Calculated properties

Calculations on CaIn2O4 (Cmcm) (+0.5% biaxial strain in the (100) plane) with BLYP yield a ΔE vs. the undeformed cell of 0.581 meV per atom and an average in-plane stress (σ_xx + σ_yy)/2 (tensile > 0) of 1.332 GPa.
Calculations on B19 MoPt (-1% [001] uniaxial strain) with MEAM (force field) yield a ΔE vs. the undeformed cell of 1.348 meV per atom and a uniaxial tensile stress (negative in compression) of -3.005 GPa.
Calculations on monoclinic copper germanium sulfide ((010) in-plane biaxial strain of +0.5%) with r²SCAN yield a ΔE vs. the undeformed cell of 0.437 meV per atom and an average in-plane stress (σ_xx + σ_yy)/2 (tensile > 0) of 0.763 GPa.
Calculations on delta-hafnium nitride (-1.2% [111] uniaxial strain) with PET-MAD-S 1.6 (machine-learned potential) yield a ΔE vs. the undeformed cell of 1.387 meV per atom and a uniaxial tensile stress (negative in compression) of -3.004 GPa.
With PBEsol, we obtain for Cs2ZrCl6 (P-3m1) (+0.5% uniaxial strain along [1-100]) a ΔE vs. the undeformed cell of 0.056 meV per atom and a uniaxial tensile stress (negative in compression) of 0.118 GPa.
With PET-OMat-S+D3(BJ) (machine-learned potential), we obtain for gallium(II) sulfide (R3m, no. 160) (+3% biaxial (0001) strain at constant perpendicular cell length) a ΔE vs. the undeformed cell of 16.15 meV per atom and an average in-plane stress (σ_xx + σ_yy)/2 (tensile > 0) of 3.759 GPa.
Calculations on CdCo2P2 (I4/mmm, no. 139) ((100) in-plane biaxial strain of -0.75%) with MACE-MPA-0 (machine-learned potential) yield a ΔE vs. the undeformed cell of 0.917 meV per atom and an average in-plane stress (σ_xx + σ_yy)/2 (tensile > 0) of -1.505 GPa.
With PBEsol, we obtain for Al2InN5Sc2 (C2/m, no. 12) ((001) in-plane biaxial strain of +1%) a ΔE vs. the undeformed cell of 2.662 meV per atom and an average in-plane stress (σ_xx + σ_yy)/2 (tensile > 0) of 4.031 GPa.
With PET-OMAD-S (machine-learned potential), we obtain for AgRh2Y3 (P4/mmm, no. 123) (+1.5% biaxial (001) strain at constant perpendicular cell length) a ΔE vs. the undeformed cell of 5.799 meV per atom and an average in-plane stress (σ_xx + σ_yy)/2 (tensile > 0) of 2.937 GPa.
Calculations on calcium peroxide (C2/c, no. 15) (+2% [010] uniaxial strain) with r²SCAN yield a ΔE vs. the undeformed cell of 2.027 meV per atom and a uniaxial tensile stress (negative in compression) of 2.636 GPa.
With vdW-DF3-opt2, we obtain for AlCdInSe3Te (P1, no. 1) (+3.6% [100] uniaxial strain) a ΔE vs. the undeformed cell of 3.003 meV per atom and a uniaxial tensile stress (negative in compression) of 1.042 GPa.
With r2SCAN+D3(BJ), we obtain for In4AlP4As (Imm2) (-1.5% biaxial strain in the (010) plane) a ΔE vs. the undeformed cell of 4.959 meV per atom and an average in-plane stress (σ_xx + σ_yy)/2 (tensile > 0) of -2.152 GPa.
Calculations on ScSbSe3 (P21/m) (-1% uniaxial strain along [100]) with r2SCAN+D3(BJ) yield a ΔE vs. the undeformed cell of 0.600 meV per atom and a uniaxial tensile stress (negative in compression) of -0.737 GPa.
Calculations on Pb5Se4Te (R-3m) (-1% biaxial strain in the (0001) plane) with HISS+SOC yield a ΔE vs. the undeformed cell of 1.556 meV per atom and an average in-plane stress (σ_xx + σ_yy)/2 (tensile > 0) of -0.792 GPa.
Calculations on Cd4S5Te2Zn3 (R3m, no. 160) ((0001) in-plane biaxial strain of -0.5%) with r2SCAN+rVV10 yield a ΔE vs. the undeformed cell of 0.376 meV per atom and an average in-plane stress (σ_xx + σ_yy)/2 (tensile > 0) of -0.479 GPa.
With SevenNet-l3i5 (machine-learned potential), we obtain for CaMnF6 (R-3) (+1% biaxial strain in the (0001) plane) a ΔE vs. the undeformed cell of 0.009 meV per atom and an average in-plane stress (σ_xx + σ_yy)/2 (tensile > 0) of 0.014 GPa.
With PBEsol, we obtain for AcHNaSb (P-6m2, no. 187) (+1% [0001] uniaxial strain) a ΔE vs. the undeformed cell of 0.592 meV per atom and a uniaxial tensile stress (negative in compression) of 0.826 GPa.
With SevenNet-l3i5 (machine-learned potential), we obtain for ScSbNi2O6 (R3) (-1.5% biaxial strain in the (11-20) plane) (remark: not the ground state) a ΔE vs. the undeformed cell of 4.205 meV per atom and an average in-plane stress (σ_xx + σ_yy)/2 (tensile > 0) of -4.061 GPa.
Calculations on CsCl-type ruthenium monosilicide (-3.6% axial strain along [111] at fixed cross-section) with PET-OMAD-S (machine-learned potential) yield a ΔE vs. the undeformed cell of 21.43 meV per atom and a uniaxial tensile stress (negative in compression) of -16.75 GPa.
With MEAM (force field), we obtain for Cr2Mn (Cmcm) (-1.6% biaxial strain in the (010) plane) a ΔE vs. the undeformed cell of 5.573 meV per atom and an average in-plane stress (σ_xx + σ_yy)/2 (tensile > 0) of -4.462 GPa.
Calculations on Ag3CaGa2 (Cmmm, no. 65) ((001) in-plane biaxial strain of +2%) with rev-vdW-DF2 (remark: doubtful) yield a ΔE vs. the undeformed cell of 5.868 meV per atom.
With r2SCAN+rVV10, we obtain for Ge3Si7 (Imm2, no. 44) (-0.5% [010] uniaxial strain) a ΔE vs. the undeformed cell of 0.271 meV per atom and a uniaxial tensile stress (negative in compression) of -0.838 GPa.
With HSE06, we obtain for BeHg3S4 (I-42m) (+1% biaxial strain in the (001) plane, other dimensions held) (remark: doubtful: two programs disagree under PBEsol) a ΔE vs. the undeformed cell of 2.003 meV per atom.
With r²SCAN, we obtain for InAlP2 (I-42d) (-3% biaxial strain in the (001) plane) a ΔE vs. the undeformed cell of 15.66 meV per atom and an average in-plane stress (σ_xx + σ_yy)/2 (tensile > 0) of -3.765 GPa.
With r²SCAN, we obtain for HfO4Sn (Cmmm, no. 65) ((001) in-plane biaxial strain of -1.5%) a ΔE vs. the undeformed cell of 6.903 meV per atom and an average in-plane stress (σ_xx + σ_yy)/2 (tensile > 0) of -5.775 GPa.
Calculations on Hg2S3Se3Zn4 (P3m1, no. 156) (+1% [0001] uniaxial strain) with r²SCAN yield a ΔE vs. the undeformed cell of 0.688 meV per atom and a uniaxial tensile stress (negative in compression) of 0.954 GPa.
With LDA, we obtain for I4InK2Na (P2/m, no. 10) (+1.5% axial strain along [010] at fixed cross-section) a ΔE vs. the undeformed cell of 0.716 meV per atom and a uniaxial tensile stress (negative in compression) of 0.402 GPa.
With LDA, we obtain for Se3TeW2 (P3m1, no. 156) (+3% biaxial (0001) strain at constant perpendicular cell length) a ΔE vs. the undeformed cell of 24.63 meV per atom and an average in-plane stress (σ_xx + σ_yy)/2 (tensile > 0) of 6.064 GPa.
Calculations on BiLiS2 (R-3m, no. 166) ((0001) in-plane biaxial strain of +1.5%) with r2SCAN+D4 yield a ΔE vs. the undeformed cell of 3.219 meV per atom and an average in-plane stress (σ_xx + σ_yy)/2 (tensile > 0) of 1.655 GPa.
With r²SCAN, we obtain for FeNaS3 (R-3, no. 148) ((0001) in-plane biaxial strain of -1%) a ΔE vs. the undeformed cell of 1.690 meV per atom and an average in-plane stress (σ_xx + σ_yy)/2 (tensile > 0) of -1.442 GPa.
Calculations on silicon-III (applied [001]–[110] shear of +1.8%) with MS-B86bl yield a ΔE vs. the undeformed cell of 1.265 meV per atom and a τ of 1.261 GPa.
Calculations on Al2AsP (P-4m2, no. 115) ((110) in-plane biaxial strain of -2%) with PET-MAD-S 1.6+D3(BJ) (machine-learned potential) yield a ΔE vs. the undeformed cell of 6.364 meV per atom and an average in-plane stress (σ_xx + σ_yy)/2 (tensile > 0) of -2.464 GPa.